r2SCAN gives trigonal Ti4Ir2Cu3 [#164] a Ti 3d contribution to N(EF) in states per eV per Ti atom of 0.60, an Ir 5d contribution to N(EF) in states per eV per Ir atom of 0.15 and a Cu 3d contribution to N(EF) in states per eV per Cu atom of 0.075. r2SCAN gives orthorhombic Sc2Pt4InSi [#38] a Sc 3d contribution to N(EF) in states per eV per Sc atom of 0.31, a Pt 5d contribution to N(EF) in states per eV per Pt atom of 0.12, an In 5s contribution to N(EF) in states per eV per In atom of 0.033, an In 5p contribution to N(EF) in states per eV per In atom of 0.28 and a Si 3p contribution to N(EF) in states per eV per Si atom of 0.21. r2SCAN gives tetragonal RuRh2 [#139] a Ru 4d contribution to N(EF) in states per eV per Ru atom of 1.00 and a Rh 4d contribution to N(EF) in states per eV per Rh atom of 0.80. r2SCAN predicts that hexagonal Sc3MnIn3Ge2 [#189] has a Sc 3d contribution to N(EF) in states per eV per Sc atom of 0.74, a Mn 3d contribution to N(EF) in states per eV per Mn atom of 0.77, an In 5s contribution to N(EF) in states per eV per In atom of 0.017, an In 5p contribution to N(EF) in states per eV per In atom of 0.12, a Ge 4s contribution to N(EF) in states per eV per Ge atom of 0.010 and a Ge 4p contribution to N(EF) in states per eV per Ge atom of 0.15. r2SCAN gives Hf3Ga [Pm-3m] a Hf 5d contribution to N(EF) in states per eV per Hf atom of 0.78, a Ga 4s contribution to N(EF) in states per eV per Ga atom of 0.022 and a Ga 4p contribution to N(EF) in states per eV per Ga atom of 0.26. r2SCAN predicts that BaPd2Si [Cmcm] has a Ba 5d contribution to N(EF) in states per eV per Ba atom of 0.55, a Pd 4d contribution to N(EF) in states per eV per Pd atom of 0.17 and a Si 3p contribution to N(EF) in states per eV per Si atom of 0.40. r2SCAN predicts that tetragonal IrPtAg [#129] has an Ir 5d contribution to N(EF) in states per eV per Ir atom of 1.01, a Pt 5d contribution to N(EF) in states per eV per Pt atom of 0.55 and an Ag 4d contribution to N(EF) in states per eV per Ag atom of 0.048. r2SCAN predicts that orthorhombic DyPdGe [#59] has a Dy 5d contribution to N(EF) in states per eV per Dy atom of 0.36, a Pd 4d contribution to N(EF) in states per eV per Pd atom of 0.17, a Ge 4s contribution to N(EF) in states per eV per Ge atom of 0.014 and a Ge 4p contribution to N(EF) in states per eV per Ge atom of 0.31. r2SCAN predicts that hexagonal Zr5Sn3O [#193] has a Zr 4d contribution to N(EF) in states per eV per Zr atom of 0.87, a Sn 5s contribution to N(EF) in states per eV per Sn atom of 0.006, a Sn 5p contribution to N(EF) in states per eV per Sn atom of 0.098 and an O 2p contribution to N(EF) in states per eV per O atom of 0.12. r2SCAN gives TiAu9 [C2/m] a Ti 3d contribution to N(EF) in states per eV per Ti atom of 1.78 and an Au 5d contribution to N(EF) in states per eV per Au atom of 0.097. r2SCAN gives Tb3Co2Ge3 [Cmcm] a Tb 5d contribution to N(EF) in states per eV per Tb atom of 0.30, a Co 3d contribution to N(EF) in states per eV per Co atom of 0.52, a Ge 4s contribution to N(EF) in states per eV per Ge atom of 0.011 and a Ge 4p contribution to N(EF) in states per eV per Ge atom of 0.16. r2SCAN gives orthorhombic La2Pd3Al9 [#63] a La 5d contribution to N(EF) in states per eV per La atom of 0.97, a La 4f contribution to N(EF) in states per eV per La atom of 0.090, a Pd 4d contribution to N(EF) in states per eV per Pd atom of 0.28 and an Al 3p contribution to N(EF) in states per eV per Al atom of 0.21. r2SCAN predicts that orthorhombic RbCo2Se3 [#63] has a Co 3d contribution to N(EF) in states per eV per Co atom of 0.32 and a Se 4p contribution to N(EF) in states per eV per Se atom of 0.14. r2SCAN gives BaZn2AlSi [I4mm] a Ba 5d contribution to N(EF) in states per eV per Ba atom of 0.38, a Zn 3d contribution to N(EF) in states per eV per Zn atom of 0.013, an Al 3p contribution to N(EF) in states per eV per Al atom of 0.52 and a Si 3p contribution to N(EF) in states per eV per Si atom of 0.36. r2SCAN predicts that orthorhombic LaYPd4 [#63] has a La 5d contribution to N(EF) in states per eV per La atom of 0.36, a La 4f contribution to N(EF) in states per eV per La atom of 0.032, an Y 4d contribution to N(EF) in states per eV per Y atom of 0.40 and a Pd 4d contribution to N(EF) in states per eV per Pd atom of 0.057. r2SCAN predicts that hexagonal ScHfAu2Ga2 [#187] has a Sc 3d contribution to N(EF) in states per eV per Sc atom of 1.09, a Hf 5d contribution to N(EF) in states per eV per Hf atom of 1.53, an Au 5d contribution to N(EF) in states per eV per Au atom of 0.13, a Ga 4s contribution to N(EF) in states per eV per Ga atom of 0.020 and a Ga 4p contribution to N(EF) in states per eV per Ga atom of 0.33. r2SCAN gives Ag6Sn5 [C2/c] an Ag 4d contribution to N(EF) in states per eV per Ag atom of 0.061, a Sn 5s contribution to N(EF) in states per eV per Sn atom of 0.088 and a Sn 5p contribution to N(EF) in states per eV per Sn atom of 0.53. r2SCAN gives tetragonal CaPd2Ag4 [#139] a Ca 3d contribution to N(EF) in states per eV per Ca atom of 0.32, a Pd 4d contribution to N(EF) in states per eV per Pd atom of 0.28 and an Ag 4d contribution to N(EF) in states per eV per Ag atom of 0.040. r2SCAN gives orthorhombic Dy3Rh3Ga8 [#71] a Dy 5d contribution to N(EF) in states per eV per Dy atom of 0.58, a Rh 4d contribution to N(EF) in states per eV per Rh atom of 0.70, a Ga 4s contribution to N(EF) in states per eV per Ga atom of 0.031 and a Ga 4p contribution to N(EF) in states per eV per Ga atom of 0.34. r2SCAN gives Rh7Pt2 [P-31m] a Rh 4d contribution to N(EF) in states per eV per Rh atom of 1.57 and a Pt 5d contribution to N(EF) in states per eV per Pt atom of 1.00. r2SCAN+rVV10 predicts that Zr5Se8 [Cm] has a Zr 4d contribution to N(EF) in states per eV per Zr atom of 0.89 and a Se 4p contribution to N(EF) in states per eV per Se atom of 0.13. r2SCAN predicts that Sr2Au6ZnSi [R-3m] has a Sr 4d contribution to N(EF) in states per eV per Sr atom of 0.45, an Au 5d contribution to N(EF) in states per eV per Au atom of 0.067, a Zn 3d contribution to N(EF) in states per eV per Zn atom of 0.010 and a Si 3p contribution to N(EF) in states per eV per Si atom of 0.41. r2SCAN predicts that orthorhombic V5Ru6Zn [#65] has a V 3d contribution to N(EF) in states per eV per V atom of 1.13, a Ru 4d contribution to N(EF) in states per eV per Ru atom of 0.38 and a Zn 3d contribution to N(EF) in states per eV per Zn atom of 0.009. r2SCAN gives orthorhombic La3GeC [#26] a La 5d contribution to N(EF) in states per eV per La atom of 0.91, a La 4f contribution to N(EF) in states per eV per La atom of 0.079, a Ge 4s contribution to N(EF) in states per eV per Ge atom of 0.015, a Ge 4p contribution to N(EF) in states per eV per Ge atom of 0.14 and a C 2p contribution to N(EF) in states per eV per C atom of 0.13.